Calculated properties

## Al<sub>6</sub>AuSi<sub>2</sub> (space group P-62m)
DFT (r2SCAN) results
E<sub>f</sub>: 0.0 eV atom⁻¹

## YFrO<sub>2</sub> (space group P6<sub>3</sub>/mmc)
DFT (PBEsol) results
lowest optical-branch frequency at the BZ center (negative for an imaginary mode): 33.81 1/cm
⟨ε<sub>∞</sub>⟩: 4.492
polarization-averaged long-wavelength refractive index: 2.119
optical anisotropy Δn (n<sub>e</sub> − n<sub>o</sub>): -0.062

## Hg<sub>4</sub>SSe<sub>2</sub>Te (space group P-4m2)
DFT (PBEsol) results
modulus of rigidity (Hill average): 14.13 GPa
VRH-averaged elastic modulus E: 38.79 GPa
elastic stiffness constant C<sub>11</sub>: 76.38 GPa
elastic stiffness constant C<sub>12</sub>: 31.83 GPa
elastic stiffness constant C<sub>13</sub>: 45.13 GPa
elastic stiffness constant C<sub>33</sub>: 59.19 GPa

## L12 TiPd3 (space group Pm-3m), +3% uniaxial strain along [111], other dimensions held
CHGNet 0.3.0 (machine-learned potential) results
lowest optical-branch frequency at the BZ center (negative for an imaginary mode): 42.79 1/cm

## Ga<sub>2</sub>CuAgO<sub>4</sub> (space group P-6m2), -1.2% biaxial strain parallel to (0001)
PET-OMat-S (machine-learned potential) results
lowest optical-branch frequency at the BZ center (negative for an imaginary mode): 42.29 1/cm

## Ba2H2BrI (space group P4mm)
HSEsol results
calculated smallest valence-to-conduction band gap at the same k-point: 3.649 eV

## SrSbAs (space group P3m1)
DFT (PBEsol) results
remark: without LO-TO splitting
maximum zone-center phonon frequency (no LO-TO splitting): 118 1/cm

## AlBP<sub>2</sub> (space group P3m1)
SevenNet-l3i5 (machine-learned potential) results
mean atomic volume: 16 Å^3/atom

## Ni2Ge (space group P-62m)
DFT (r2SCAN) results
electronic density of states near the Fermi level (within about 0.2 eV): 0.310 states/eV per atom

## NiB (space group Pnma)
DFT (r2SCAN) results
bulk modulus: 273 GPa

## LuGe2NbO8 (space group I-4)
CAM-B3LYP results
elastic stiffness constant C<sub>33</sub>: 292.1 GPa
elastic stiffness constant C<sub>44</sub>: 73.47 GPa
VRH Poisson's ratio: 0.312
polycrystalline longitudinal sound velocity: 7.003 km/s
v<sub>t</sub> (polycrystal): 3.661 km/s
θ<sub>D</sub>^el: 558.4 K

## Ga<sub>2</sub>PBi (space group I-42d)
hybrid DFT (HSE06) results
calculated smallest valence-to-conduction band gap at the same k-point: 0.412 eV

## Zn<sub>2</sub>PdCoN (space group P4/mmm)
DFT (r2SCAN) results
lowest optical-branch frequency at the BZ center (negative for an imaginary mode): 76.24 1/cm

## sodium zinc antimonide (NaZnSb) (space group P6<sub>3</sub>mc)
PET-OMat-S (machine-learned potential) results
lowest optical-branch frequency at the BZ center (negative for an imaginary mode): 74.56 1/cm

## BiGa<sub>4</sub>Sb<sub>3</sub> (space group P-43m)
hybrid DFT (HSE06) results
highest Γ-point phonon frequency of the simulation cell: 218.5 1/cm
enthalpy of mixing ΔH<sub>mix</sub> from the F-43m end members GaSb and GaBi: 5.627 meV atom⁻¹

## Al<sub>2</sub>In<sub>3</sub>As<sub>3</sub>Sb<sub>2</sub> (space group R3m), +3% biaxial strain in (10-10), no Poisson relaxation
DFT (r2SCAN) results
total energy per atom referenced to zero strain: 20.09 meV atom⁻¹
⟨σ<sub>∥</sub>⟩ (tension positive): 3.494 GPa

## Ga<sub>2</sub>In<sub>2</sub>P<sub>3</sub>As (space group P-4m2)
DFT (LDA) results
mean atomic volume: 23 Å^3/atom

## Al<sub>2</sub>CuCo (space group Fm-3m)
DFT (PBEsol) results
lowest optical-branch frequency at the BZ center (negative for an imaginary mode): 158.4 1/cm
electron-phonon mass enhancement parameter λ: 0.339
electron mean free path (EMFP) at room temperature: 10.64 nm

## BiHgCsBr<sub>3</sub>Cl<sub>3</sub> (space group P1)
SOGGA results
remark: doubtful: it includes the strain energy of another functional's geometry
E<sub>f</sub>: -1.1 eV atom⁻¹

## ordered RbCl<sub>0.5</sub>Br<sub>0.5</sub> (space group P4/mmm)
DFT (PBEsol) results
calculated band gap: 4.5 eV

## In4PAs3 (space group P-4m2)
DFT (PBEsol) results
modulus of rigidity (Hill average): 27.05 GPa
VRH-averaged elastic modulus E: 70.24 GPa
elastic stiffness constant C<sub>11</sub>: 99.82 GPa
elastic stiffness constant C<sub>12</sub>: 28.56 GPa
elastic stiffness constant C<sub>13</sub>: 46.17 GPa
elastic stiffness constant C<sub>33</sub>: 81.26 GPa

## Ag<sub>3</sub>HfS<sub>4</sub> (space group P-43m)
hybrid DFT (HSE06) results
VRH Poisson's ratio: 0.310
polycrystalline longitudinal sound velocity: 2.826 km/s
v<sub>t</sub> (polycrystal): 1.484 km/s
θ<sub>D</sub>^el: 160.2 K

## HgSrBaSb<sub>2</sub> (space group Cmc2<sub>1</sub>)
r2SCAN0+SOC results
calculated smallest valence-to-conduction band gap at the same k-point: 1.127 eV

## Te<sub>4</sub>As<sub>3</sub>PSe<sub>2</sub> (space group Cm)
HSE06+D3(BJ) results
calculated band gap: 0.7 eV

## Sn<sub>3</sub>As<sub>2</sub>SeS<sub>5</sub> (space group P1), +1% biaxial strain in (010), no Poisson relaxation
DFT (PBEsol) results
total energy per atom referenced to zero strain: 1.283 meV atom⁻¹
⟨σ<sub>∥</sub>⟩ (tension positive): 0.805 GPa

## AlRbPH (space group P6<sub>3</sub>mc)
TASK results
hole effective mass (harmonic mean over directions): 0.566 m₀

## LuY<sub>5</sub>N<sub>6</sub> (space group C2/m)
rev-vdW-DF2 results
remark: doubtful: it includes the strain energy of another functional's geometry
E<sub>f</sub>: -2.0 eV atom⁻¹

## RbKLiRhH6 (space group P3m1)
r2SCAN+D3(BJ)-ATM+SOC results
E<sub>f</sub>: -0.5 eV atom⁻¹

## AgRh<sub>2</sub>Ca<sub>2</sub> (space group Immm)
DFT (PBEsol) results
electronic density of states near the Fermi level (within about 0.2 eV): 0.835 states/eV per atom
modulus of rigidity (Hill average): 30.16 GPa
VRH-averaged elastic modulus E: 80.76 GPa
VRH Poisson's ratio: 0.339
polycrystalline longitudinal sound velocity: 4.404 km/s
v<sub>t</sub> (polycrystal): 2.175 km/s

## PtIn2 (space group Fm-3m), -1.2% biaxial strain in the (111) plane
r2SCAN-L results
electronic density of states near the Fermi level (within about 0.2 eV): 0.387 states/eV per atom
average band velocity magnitude at E<sub>F</sub>: 11.16 10⁵ m/s
total energy per atom referenced to zero strain: 3.319 meV atom⁻¹
⟨σ<sub>∥</sub>⟩ (tension positive): -1.466 GPa

## Al<sub>6</sub>CdZn<sub>2</sub>W<sub>3</sub> (space group Fmmm)
PET-OMAD-S (machine-learned potential) results
lowest optical-branch frequency at the BZ center (negative for an imaginary mode): 58.03 1/cm

## Zr2GeAsTe2 (space group P-4m2)
r2SCAN+rVV10+SOC results
electronic density of states near the Fermi level (within about 0.2 eV): 0.301 states/eV per atom